First-principles data

At the LAK with a full core hole on r2SCAN geometries level, an O atom (neighbours Ga at 1.90 Å (which has 4 O), Zn at 2.14 Å (4 O), In at 2.18 Å (4 O), Zn at 2.22 Å (4 O); 2.51 Å from the defect) at an O vacancy (charge +2; the missing O was bonded to 1 Ga and 3 Zn; nearest metals Zn at 2.1 Å, Zn at 2.1 Å, Ga at 2.1 Å, Zn at 2.3 Å and Ga at 3.1 Å) in amorphous InGaZnO4 (1 eV broadening, energy scale calibrated to ZnO's measured peak) (remark: such values missed their lab check; a learned potential made the glass) shows an oxygen K-edge XAS onset (0.25 Mb cross-section threshold) of 531.82 eV, a centroid energy of the O K-edge absorption spectrum between 528 and 548 eV of 538.00 eV, an energy position of peak 1 of 3 in the O K-edge X-ray absorption near-edge structure of 534.6 eV, an O K-edge XAS peak position (peak 2 of 3) of 536.5 eV and an energy position of peak 3 of 3 in the O K-edge absorption spectrum of 543.2 eV.
According to RPBE ΔSCF on r2SCAN+rVV10 geometries, a surface Co atom (bonded to 7 Si, and to S of the adsorbate; 0.7 Å below the adsorbate-free surface's top heavy atom) beside reacted SOCl2 (split into OS (on Co and Si) and 2 × Cl (on Co and Si)) on CoSi2(111) (bare, Si-Co-Si termination) (coverage 0.91 per nm²) (remark: its lab check passed, but had no case like this; other products may be lower) has a ΔEB(Co 2p3/2) relative to the substrate line of 0.00 eV.
According to HSE06 ΔSCF on r2SCAN+rVV10 geometries, an O atom (in CO2; bonded to C) of reacted CO2 (turned into C2H3O2 (with CH3 from the slab, on Si)) on (101) face of alpha-cristobalite SiO2 with 2.4 O-bound trimethylsilyl groups and 2.4 OH groups per square nanometre (coverage 0.61 per nm²) (remark: not checked against measurements; one of several forms of this termination; other products may be lower) has an O 1s BE shift (reference: O attached to C in CO2 vapor) of -4.34 eV.
According to rev-vdW-DF2, the reaction MoOBr* → MoO* + Br* on Mo(321) (remark: this method puts whole depositions too far uphill) has a reaction energy E_rxn, non-interacting separate adsorbates of -0.34 eV.
According to RPA@PBEsol//r2SCAN+rVV10, ZrCl4 adsorbed on bare Cu(111) (coverage 1.14 per nm², intact) (remark: not checked against measurements; the RPA's k-mesh may be too coarse) has an adsorption energy (negative if bound) of -0.94 eV.
At the HSE06 on r2SCAN geometries level, an O vacancy holding two H (charge +1; as two H on metals; the missing O was bonded to 2 In and 1 Zn; nearest metals Zn at 1.8 Å, In at 2.1 Å, In at 2.2 Å, In at 3.2 Å and In at 3.4 Å) in amorphous In-Zn oxide (In:Zn = 1:1) (remark: not checked against measurements; a learned potential made the glass; the structure isn't a minimum in HSE06; this form is never the stable one in HSE06) shows an overall ESR hyperfine broadening from In, Ga and H nuclei (standard deviation σ) of 16.5 mT, an RMS field spread σB of the whole In, Ga and H EPR hyperfine pattern about its center of gravity (largest single-nucleus contribution excluded) of 10.9 mT and a spin-density participation ratio normalised to a cell of about 160 atoms of 0.065.
According to ωB97M-V//ωB97X-D3(BJ), PtOF⁻ formation by gas-phase elimination of atomic F from PtOF2⁻ (remark: not checked against measurements) has a dissociation energy at 0 K of 2.93 eV.
At the harmonic transition-state theory on r2SCAN+rVV10//rev-vdW-DF2 level, detachment of acac from SiH in SiHOC(CH3)(CHC(CH3)(O))* on Ru(10-11), with both fragments remaining adsorbed (acac: acetylacetonate) (remark: the same calculation in rev-vdW-DF2 missed its lab check on barriers) shows a base-10 logarithm of the forward reaction rate constant in s⁻¹ at 200 °C of 9.0, a base-10 logarithm of the forward reaction rate constant in s⁻¹ at 300 °C of 9.6, a base-10 logarithm of the forward reaction rate constant in s⁻¹ at 400 °C of 10.1 and a log10 of the site-normalized backward rate constant in s⁻¹ at unit coverages, 300 °C of 0.1.
According to ωB97X-D3(BJ), gaseous Ru(CO)2(PH3)⁻ (doublet, anion of: dicarbonyl(phosphine)ruthenium) has a zero-point energy EZP of 1.173 eV.
According to DFT (r2SCAN), an O atom (bonded to 2 In, 1 Ga and 1 Zn; 3.52 Å from the defect) at interstitial H (charge +1; as a hydroxyl; nearest metals In at 2.5 Å, In at 2.7 Å, Ga at 3.0 Å, In at 3.2 Å and In at 3.3 Å) in amorphous indium gallium zinc oxide with an atomic ratio of In:Ga:Zn = 1:4:1 (remark: such values missed their lab check; a learned potential made the glass) has a ¹⁷O quadrupole coupling constant (C_Q) of -3.53 MHz and an EFG tensor asymmetry of 0.54.
According to optB88-vdW//rev-vdW-DF2, the surface reaction Mo(NH3)F3(ads) → Mo(NH2)(HF)F2(ads) on Mo/N-terminated β-Mo2N(001) (remark: this method puts whole depositions too far uphill) has a reaction energy E_rxn, non-interacting separate adsorbates of 0.97 eV.
At the HSE06 on r2SCAN+rVV10 geometries level, a vacuum-separated ZrO2 (110) slab containing 8 cation planes and constructed from the tetragonal structure (space group P42/nmc) (indexed on a 3.6 × 3.6 × 5.2 Å cell, with 2 × (O replaced by 2 F) on each face per 26 Å² cell) (remark: this method missed its lab check; it may have no barrier to the lower form; only metastable; the k-mesh can miss a band edge) shows an ionization energy from the bulk VBM averaged over both surfaces of 8.97 eV.
According to r2SCAN on r2SCAN+rVV10 geometries, a surface O atom (bonded to H and 2 Al; donating an H bond to O; 2.5 Å below the adsorbate-free surface's top heavy atom) beside intact adsorbed AlMe3 on amorphous Al2O3 surface with OH at an areal density of 7.2 nm⁻² (coverage 0.90 per nm²) (remark: one small patch, and a learned potential made the glass; the surface is metastable, as it has a lower form; at best metastable, as a reacted form is lower; a bond of the surface opens) has a ground-state partial charge on O from Bader analysis of -1.58 e and a Bader charge on core-ionised O, counting the hole's positive charge of -0.92 e.
At the harmonic transition-state theory on r2SCAN+rVV10//rev-vdW-DF2 level, transfer of the cyclic CCHCHCHCH ligand from adsorbed Rh(cyclo[CCHCHCHCH])(CO)2 to the Rh(111) surface, giving Rh(CO)2* and cyclo[CCHCHCHCH]* (remark: the same calculation in rev-vdW-DF2 missed its lab check on barriers; a ligand is bound by another atom than usual; the saddle has no imaginary mode on a rigid slab; the slab's lower magnetic state isn't used) shows a base-10 logarithm of the forward reaction rate constant in s⁻¹ at 200 °C of 4.6, a base-10 logarithm of the forward reaction rate constant in s⁻¹ at 300 °C of 6.0 and a base-10 logarithm of the forward reaction rate constant in s⁻¹ at 400 °C of 7.0.
At the DFT (r2SCAN) level, an O atom (bonded to 2 Ga and 2 Zn; 3.21 Å from the defect) at an O vacancy (charge +2; the missing O was bonded to 2 Ga and 2 Zn; nearest metals Ga at 2.1 Å, Zn at 2.4 Å, Zn at 2.8 Å, Ga at 3.0 Å and Zn at 3.4 Å) in a-Ga-Zn-O (cation ratio Ga:Zn = 1:2) (remark: not checked against measurements; a learned potential made the glass; includes a lasting rearrangement of the glass; without the cell's charged background, about 0.2 eV higher per unit of positive charge; with the core hole its sign may differ) shows an initial-state O 1s core-level binding energy shift relative to the O average in the defect-free film of 0.91 eV and a ΔEB(O 1s, initial state) with respect to the same site in the defect-free cell of 0.04 eV.
According to HSE06 ΔSCF on r2SCAN+rVV10 geometries, a Zr atom (bonded to 3 N and 5 C) of intact adsorbed ZrCp(NMe2)3 on hydroxylated m-HfO2(-111) slab with 2.3 singly coordinated and 2.3 bridge-bonded OH groups per nm² of surface (coverage 0.76 per nm²) (remark: not checked against measurements; less sure for a transition metal in a compound) has a core-level Zr 3d5/2 binding-energy shift (relative to Zr bonded to 3 N and 5 C in gaseous ZrCp(NMe2)3) of 0.73 eV.
According to PBE0-D3(BJ), the gas-phase reaction NbMeF4 → NbF4 + Me has a length of the Nb-C bond to the dissociating ligand before dissociation of 2.125 Å, a Σ(Wiberg-Mayer bond orders) to the leaving ligand of 0.95, a reciprocal of the compliance constant of the bond that breaks of 220 N/m, a net Bader charge on the leaving group in the reactant of -0.30 e and an electronic dissociation energy with fragments kept at their geometries in the reactant of 316 kJ/mol.
At the ωB97X-D3(BJ) level, gaseous SiH(SiH3)2 (name: hydridobis(silyl)silicon) shows a central-atom Hirshfeld charge q(Si) of 0.07 e, a partial charge (Hirshfeld) of the lone H on central Si of -0.06 e, a Hirshfeld charge on each silyl ligand of 0.00 e, a Hirshfeld spin population on the central Si atom of 0.75, a Hirshfeld ρs of the terminal H at the central Si of 0.03 and a Hirshfeld spin population on each silyl ligand of 0.11.
According to PBE0-D3(BJ)//ωB97X-D3(BJ), the gas-phase ion-pair formation e⁻ + ZnCl2(PH3) → ZnCl(PH3)⁺ + Cl⁻ + e⁻ (remark: not checked against measurements) has a thermochemical threshold at 0 K of 7.14 eV.
According to RPBE//rev-vdW-DF2, titanium silicide (Ti5Si4) in P41212 (remark: not checked against measurements) has a formation free energy at 200 °C including harmonic vibrational contributions of -0.748 eV atom⁻¹, a formation free energy at 300 °C including harmonic vibrational contributions of -0.744 eV atom⁻¹ and a formation free energy at 400 °C including harmonic vibrational contributions of -0.739 eV atom⁻¹.
At the PBE0-D3(BJ)//ωB97X-D3(BJ) level, the gas-phase dissociation Hf(EtCp)(NMe2)2 → Hf(NMe2)2 + EtCp (remark: not checked against measurements) shows a BDE at 0 K of 4.23 eV.
At the non-spin-polarized r2SCAN+rVV10//rev-vdW-DF2 level, CH3I(ads) → CH3(ads) + I(ads) on IrSi(011) (remark: the same calculation in rev-vdW-DF2 missed its lab check; these minima needn't be the lowest) shows an Ea,fwd (from the adjacent pre-TS minimum) of 0.505 eV and a reverse barrier from the local minimum just after the transition state of 1.387 eV.
At the ωB97X-D3(BJ) level, the reactant complex of the gas-phase abstraction ScCl3 + SiCl3 → ScCl2 + SiCl4 (doublet) shows a S_rel (298 K, 1 bar, separated reactants as zero) of -150.6 J/(mol K), a scandium–chlorine interatomic distance for the additional bond joining the reactants of 2.57 Å, a Mayer bond index of the additional Sc–Cl bond joining the two reactants of 0.42, a Hirshfeld group charge Q of the atoms originating from the first reactant of -0.22 e and a Nα − Nβ on the first reactant fragment of 0.10.
At the ωB97M-V//PBE0-D3(BJ) level, the gas-phase reaction PH2 → PH + H shows a BDE_298 of 326.2 kJ/mol, a Gibbs free energy of reaction at 298 K and 1 bar of 297 kJ/mol, a Gibbs free energy of reaction at 500 K and 1 bar of 276 kJ/mol and a Gibbs free energy of reaction at 700 K and 1 bar of 255 kJ/mol.
At the ωB97M-V//ωB97X-D3(BJ) level, the gas-phase DI process e⁻ + FeI(CO)3 → 2e⁻ + FeI(CO)2⁺ + CO (remark: not checked against measurements; far from the other functionals; a ground state's spin is unsure) shows a thermochemical threshold at 0 K of 8.33 eV.
According to DFT (r2SCAN), the Σ9 (111)/(-1-15)[1-10] asymmetric tilt grain boundary in rock-salt HfN (remark: not checked against measurements) has a single-crystal cleavage work parallel to the boundary planes of 4.60 J m⁻².
According to rev-vdW-DF2, CHCHCCHC/C49-TiSi2(021) (Si-terminated, a < c < b) has a d_min(C–Si), adsorbate C to surface Si of 1.86 Å, a d_min(C–Ti), adsorbate C to surface Ti of 2.17 Å, a longest C-C bond length in the adsorbate of 1.47 Å and an intramolecular C–H bond length of the adsorbed species of 1.10 Å.
According to ωB97X-D3(BJ), gaseous SnCl3(OMe) (name: trichloro(methoxo)tin) has a Hirshfeld charge on Sn of 0.63 e, a lowest Cl Hirshfeld atomic charge of -0.15 e, a most positive chlorine Hirshfeld atomic charge of -0.14 e and a q_Hirshfeld(OMe) of -0.18 e.
According to RPBE//rev-vdW-DF2, the reaction Al(CH3)3* → Al(CH3)2* + CH3* on Al/Sc-terminated Al3Sc(111) precovered with 8.6 Cl per nm² (1.16 nm² cell) (remark: it binds differently on the clean surface) has a change in transition-state energy from the clean surface, with both energies relative to the gas of 2.06 eV.
At the scalar-relativistic MP2 level, a free pair of neutral sulfur and ruthenium atoms (lowest electronic state found, classical scattering by the repulsive part of the potential, by centre-of-mass energy) (remark: not checked against measurements) shows a diffusion cross-section Q⁽¹⁾ at E = 100 eV of 3.64 Å².
At the hybrid DFT (HSE06) level, an O atom (bonded to 2 Si at 1.61 to 1.62 Å with an angle of 135°; 3.0 Å from the defect's centre; 3.1 Å into the amorphous SiO2 from the interface) at an O vacancy with added 2 F (charge 0; 0.4 Å into the amorphous SiO2 from the interface) in a stack of SiO2 on Si(001) (model 2) (remark: one small model of the interface) shows a q_O (IAO, ground state) of -0.92 e.
According to ωB97M-V/C-PCM//B3LYP-D4 with no outer waters and a literature proton hydration energy, the dissociation of aqueous [AgCl(H2O)2] into [AgCl(OH)]⁻, H⁺ and H2O (remark: the same calculation in ωB97M-V/SMD missed its lab check) has an acidity constant pK_a at 25 °C of 11.7.